DFT results

PbFCl-type GdOCl, (0 0 1) surface, Cl-terminated, with Gd beneath, from the bulk band edges / DFT (r2SCAN) / CBM depth below vacuum: 3.2 eV